Calculated properties

With harmonic transition-state theory on rev-vdW-DF2, we obtain for the reaction CpH* → (Cp)* + H* on Al/Ru-terminated RuAl(110) (remark: this method missed its lab check on barriers) a decadic logarithm of the forward rate coefficient in s⁻¹ at 200 °C of 8.9, a decadic logarithm of the forward rate coefficient in s⁻¹ at 300 °C of 9.6, a decadic logarithm of the forward rate coefficient in s⁻¹ at 400 °C of 10.1, a base-10 logarithm of the per-site reverse rate constant in s⁻¹ at 300 °C and unit coverages of 5.3 and a log10 of the reactive sticking coefficient at 300 °C of 0.0.
Calculations on SiH3 adsorbed on Si-terminated tetragonal MoSi2(112) precovered with 2.4 (CH3)3CN per nm² (surface cell area 1.65 nm²) with optB88-vdW//rev-vdW-DF2 (remark: the same calculation in rev-vdW-DF2 missed its lab check on clean surfaces) yield an E_form using SiH4 gas and H2 gas as references of -0.49 eV.
With G0W0@ωB97X-D3(BJ)//ωB97X-D3(BJ), we obtain for gaseous NiCp2 (name: bis(cyclopentadienyl)nickel) (remark: not checked against measurements) an ionisation energy of occupied level 7, counted from the highest, degenerate levels grouped of 10.0 eV, an ionisation energy of occupied level 8, counted from the highest, degenerate levels grouped of 10.5 eV, an ionisation energy of occupied level 9, counted from the highest, degenerate levels grouped of 11.8 eV, an ionisation energy of occupied level 10, counted from the highest, degenerate levels grouped of 12.5 eV, an ionisation energy of occupied level 11, counted from the highest, degenerate levels grouped of 12.8 eV and an ionisation energy of occupied level 12, counted from the highest, degenerate levels grouped of 13.0 eV.
With r2SCAN on HSE06 geometries, we obtain for Ti-site vanadium in rutile TiO2 (charge 0, spin 1/2, about C2v symmetry, nucleus: O with 2 Ti at 1.89 Å and 1 V at 2.16 Å, 2.16 Å from the atom with the most spin) (remark: its structure isn't quite that of the measured centre) a CQ(¹⁷O) of -1.69 MHz and a site spin magnetisation (Voronoi-cell integration) of -0.004 electrons.